{"compound": "C3H10N2O2", "space_group": "Pna21, orthorhombic", "method": "r2SCAN+rVV10", "electron mass (along a) [m_e]": 0.77, "electron mass (along b) [m_e]": 1.4, "electron mass (along c) [m_e]": 5.3}